## HgCdSeTe (space group Pm, #6)
r2SCANh results
remark: doubtful: it includes the strain energy of another functional's geometry
total energy with respect to the Pmm2-ordered phase: -0.688 meV per atom

## WMo₃S₈ (space group P6₃/mmc, #194)
LDA results
remark: doubtful: it includes the strain energy of another functional's geometry
total energy with respect to the Pmm2-ordered phase: -0.509 meV per atom

## Mo₂S₃Se (space group Pmn2₁, #31)
PBE+D3(BJ) results
total energy with respect to the Pmm2-ordered phase: -0.787 meV per atom

## ScBa2TaO6 (space group P4/mmm), P4/mmm order with 33% unlike pairs
PBEsol results
total energy with respect to the Pmm2-ordered phase: 0.065 meV per atom

## Ba₂HfTiO₆ (space group Fm3̄m, #225)
LDA results
remark: doubtful: the cells may differ in a second way, such as a distortion that only some of them made, so their differences needn't come from the stated change
total energy with respect to the Pmm2-ordered phase: -7.836 meV per atom

## AgCd₂AlTe₄ (space group Pm, #6)
PBEsol results
total energy with respect to the Pmm2-ordered phase: -14.59 meV per atom

## Pb₂ZrSnO₆ (space group Amm2, #38)
PBE results
remark: doubtful: it includes the strain energy of another functional's geometry
total energy with respect to the Pmm2-ordered phase: -8.719 meV per atom

## InGaPSb (space group Ima2, #46)
PBEsol+D3 results
total energy with respect to the Pmm2-ordered phase: 2.966 meV per atom

## InGaAl2N4 (space group Pm)
PBEsol results
total energy with respect to the Pmm2-ordered phase: 1.353 meV per atom

## Pb₄SSe₃ (space group Imma, #74)
HSE06 results
remark: doubtful: it includes the strain energy of another functional's geometry
total energy with respect to the Pmm2-ordered phase: -0.822 meV per atom

## AlPb₂NbO₆ (space group Amm2, #38), ordered Amm2 structure with 67% unlike-atom pairs
rev-vdW-DF2 results
remark: doubtful: it includes the strain energy of another functional's geometry
total energy with respect to the Pmm2-ordered phase: 15.07 meV per atom

## MgHg2ZnSe4 (space group C2)
LAK results
remark: doubtful: it includes the strain energy of another functional's geometry
total energy with respect to the Pmm2-ordered phase: -0.465 meV per atom

## Hf₃ZrO₈ (space group Amm2, #38)
PBE results
total energy with respect to the Pmm2-ordered phase: -0.013 meV per atom

## In₂PSb (space group P4̄m2, #115), ordered P4̄m2 structure with 33% unlike-atom pairs
PET-OMAD-S (machine-learned potential) results
total energy with respect to the Pmm2-ordered phase: -2.817 meV per atom

## InGaAsSb (space group Pm, #6)
r2SCAN results
total energy with respect to the Pmm2-ordered phase: 4.322 meV per atom

## InGaAl2P3As (space group Amm2), Amm2 order with 100% unlike pairs
PET-MAD-S 1.6 (machine-learned potential) results
total energy with respect to the Pmm2-ordered phase: -1.375 meV per atom

## InAl₃P₂As₂ (space group Fmm2, #42)
PBEsol+D3(BJ) results
remark: doubtful: it includes the strain energy of another functional's geometry
total energy with respect to the Pmm2-ordered phase: -6.449 meV per atom

## GaAlPSb (space group I4̄m2, #119)
PBE0 results
remark: doubtful: it includes the strain energy of another functional's geometry
total energy with respect to the Pmm2-ordered phase: -0.021 meV per atom

## WMo3N2 (space group P-4m2), P-4m2 order with 33% unlike pairs
PBE results
remark: doubtful: it includes the strain energy of another functional's geometry
total energy with respect to the Pmm2-ordered phase: 0.465 meV per atom

## ScInN₂ (space group Pmmm, #47)
r2SCAN results
remark: doubtful: it includes the strain energy of another functional's geometry
total energy with respect to the Pmm2-ordered phase: -15.21 meV per atom

## Sr₂HfTiO₆ (space group P4/mmm, #123)
PBE+U results
remark: doubtful: it includes the strain energy of another functional's geometry
total energy with respect to the Pmm2-ordered phase: -4.286 meV per atom

## In4P2AsSb (space group C2)
PBE results
total energy with respect to the Pmm2-ordered phase: 0.087 meV per atom
highest Gamma-point phonon wavenumber of the calculated cell: 293.8 cm-1

## W₂S₃Se (space group P2₁/m, #11)
MACE-MPA-0+D3(BJ) (machine-learned potential) results
total energy with respect to the Pmm2-ordered phase: -4.107 meV per atom

## Ga₄PAs₃ (space group Pc, #7)
PBEsol results
total energy with respect to the Pmm2-ordered phase: 0.000 meV per atom